Calculated properties

Q: What does r2SCAN+rVV10 give for Ir1 Se5 Y6 (space group C2/m, monoclinic)?
A: The bulk elastic modulus is 68 GPa.

Q: What does r2SCAN give for Pd13 Te3 (space group Fd-3m, cubic)?
A: The bulk elastic modulus is 148 GPa.

Q: What does r2SCAN give for Hf3 In1 N1 (space group Cmcm, orthorhombic)?
A: The bulk elastic modulus is 149 GPa.

Task: estimate the r2SCAN result for Ba5 Cr5 O14 (space group P-3m1, trigonal).
Answer: bulk elastic modulus 105 GPa

Q: What does r2SCAN give for MgZrNb2O8 (space group P2)?
A: The bulk elastic modulus is 163 GPa.

Q: What does r2SCAN give for Cd1 Pd1 Sm1 (space group P-62m, hexagonal)?
A: The bulk elastic modulus is 86 GPa.

Task: estimate the r2SCAN+rVV10 result for Cs4 In2 S5 (space group P-1, triclinic).
Answer: bulk elastic modulus 20 GPa

Q: What does r2SCAN give for Al1 Ge1 Mn6 (space group C2/m, monoclinic)?
A: The bulk elastic modulus is 76 GPa.

Task: estimate the r2SCAN result for sodium tungstate (space group Fd-3m, cubic).
Answer: bulk elastic modulus 60 GPa

Q: What does r2SCAN give for Co3 Ga5 Sc2 (space group Ibam, orthorhombic)?
A: The bulk elastic modulus is 126 GPa.

Task: estimate the r2SCAN result for NbPd6Au (space group P4/mmm).
Answer: bulk elastic modulus 189 GPa

Q: What does r2SCAN give for Ta2C (space group Pbcn)?
A: The bulk elastic modulus is 282 GPa.